Calculated properties

Heusler Rh$_{2}$MnGe (Fm$\bar{3}$m)
functional: r²SCAN
fractional change in magnetic moment per fractional change in volume: 0.18
bulk modulus under hydrostatic loading: 208 GPa

Hf$_{2}$TiNi$_{3}$PdAs$_{4}$ (Pm)
functional: r²SCAN
Hf 5d electron count per atom (filled states): 3.2
occupied Hf 5d band center relative to the Fermi level: -3.35 eV
Ti 3d electron count per atom (filled states): 3.0
occupied Ti 3d band center relative to the Fermi level: -2.33 eV
Ni 3d electron count per atom (filled states): 8.9
occupied Ni 3d band center relative to the Fermi level: -2.24 eV

Cs$_{2}$AgBr$_{2}$F$_{2}$ (Cmce)
functional: r2SCAN+rVV10 shifted to the HSE06 gap
computed excess of the optical onset over the energy gap: 0.12 eV
E$_{onset}$ (direct absorption, α = 10/μm): 2.92 eV
absorption coefficient at 589 nm from direct transitions: 1.2 per μm
ideal PCE at 0.5 μm absorber thickness (direct transitions only): 11.0 %

EuCd(OH)$_{2}$Cl$_{2}$ (P3m1)
functional: r²SCAN
unscreened free-electron (Drude) plasma energy: 0.88 eV
lowest principal unscreened plasma frequency: 0.25 eV
energy of the lowest plasmon mode: 0.80 eV
width of the transparent region above the plasmon frequency: 0.00 eV
solar absorptance at zero transmittance: 90 %
T$_{vis}$ of a 10 nm film: 85 %

Ti$_{2}$FeNiBi$_{2}$ (I$\bar{4}$2d)
functional: r²SCAN
in-plane electron effective mass m*$_{ab}$: 1.5 m0
effective electron mass in the c direction: 2.1 m0

YCuGa (P6$_{3}$/mmc)
functional: r²SCAN
distance between the nearest copper and gallium atoms: 2.49 angstrom
distance between the nearest yttrium and copper atoms: 3.06 angstrom

KPdP (P21/c)
functional: HSE
computed energy band gap: 0.00 eV

LiTeF$_{5}$ (Cc)
functional: r²SCAN
distance between the nearest lithium and fluorine atoms: 1.85 angstrom
distance between the nearest tellurium and fluorine atoms: 1.87 angstrom

LaPd$_{3}$P (Aea2)
functional: r²SCAN
V$_{zz}$ at the P nucleus: -0.76 ×10²¹ V/m²
phosphorus electric field gradient (EFG) asymmetry parameter: 0.72

LaY2ZrO (P4/mmm)
functional: r²SCAN
formation energy: -1.17 eV per atom

Sr3Cu3(PO4)4 (P21/c)
functional: r²SCAN
atomic volume: 13.2 Å³/atom

MnCr$_{4}$Te$_{8}$ (R$\bar{3}$m)
functional: r2SCAN+rVV10
bulk modulus: 42 GPa

BaMgZn$_{2}$Si$_{2}$ (P$\bar{3}$m1)
functional: r²SCAN
unscreened free-electron (Drude) plasma energy: 2.34 eV
lowest principal unscreened plasma frequency: 2.09 eV
energy of the lowest plasmon mode: 12.03 eV
solar absorptance at zero transmittance: 52 %
T$_{vis}$ of a 10 nm film: 18 %
bandwidth of hyperbolic dispersion: 0.00 eV

CsYMgS$_{3}$ (Cmcm)
functional: r2SCAN+rVV10
formation energy: -1.98 eV per atom

CaLa$_{2}$Se$_{3}$ (Immm)
functional: r2SCAN+rVV10
reflectance at 450 nm: 9 %
reflectance at 550 nm: 18 %
reflectance at 633 nm: 16 %
reflectance at 650 nm: 15 %

LaSc2Ag2Sn2 (R-3m)
functional: r²SCAN
V$_{zz}$ at the La nucleus: -1.19 ×10²¹ V/m²
lanthanum electric field gradient (EFG) asymmetry parameter: 0.00
size of the La NMR quadrupolar coupling C$_{Q}$: 5.91 MHz
highest-frequency La NQR line: 1.27 MHz
V$_{zz}$ at the Sc nucleus: 0.52 ×10²¹ V/m²
scandium electric field gradient (EFG) asymmetry parameter: 0.00

La$_{20}$Co$_{8}$C$_{12}$Te$_{7}$ (Fm$\bar{3}$m)
functional: r²SCAN
formation energy: -0.80 eV per atom

CuGaF$_{6}$ (C2/m)
functional: HSE
computed minimum direct energy gap: 3.95 eV

PdAsO$_{4}$·H$_{2}$O (C2/c)
functional: r²SCAN
As 4p electron count per atom (filled states): 1.2
occupied As 4p band center relative to the valence band maximum: -5.42 eV
O 2p electron count per atom (filled states): 4.9
occupied O 2p band center relative to the valence band maximum: -3.69 eV

NiAl2Cl8 (C2/c)
functional: r2SCAN+U+rVV10
bulk modulus: 13 GPa

SrMg2Zn2 (C2/m)
functional: r²SCAN
average volume of strontium atoms by Bader partitioning: 22.4 Å^3
average volume of magnesium atoms by Bader partitioning: 16.6 Å^3
average volume of zinc atoms by Bader partitioning: 34.9 Å^3

ordered Cs$_{0.6}$Na$_{0.4}$I (Immm)
functional: r2SCAN shifted to the HSE06 gap with spin–orbit coupling
E$_{onset}$ (direct absorption, α = 1/μm): 4.55 eV
computed excess of the optical onset over the energy gap: 0.09 eV
E$_{onset}$ (direct absorption, α = 10/μm): 5.29 eV
absorption coefficient at 589 nm from direct transitions: 0.00 per μm
ideal PCE at 0.5 μm absorber thickness (direct transitions only): 0.0 %

In4SnSe7 (Pmn21)
functional: r2SCAN+rVV10
distance between the nearest indium and selenium atoms: 2.52 angstrom
distance between the nearest tin and selenium atoms: 2.76 angstrom

C$_{10}$H$_{10}$Li$_{2}$O$_{8}$S$_{2}$ (P2$_{1}$/c)
functional: r2SCAN+rVV10
H 1s electron count per atom (filled states): 0.6
occupied H 1s band center relative to the valence band maximum: -6.11 eV
C 2p electron count per atom (filled states): 2.9
occupied C 2p band center relative to the valence band maximum: -4.65 eV
O 2p electron count per atom (filled states): 5.0
occupied O 2p band center relative to the valence band maximum: -3.79 eV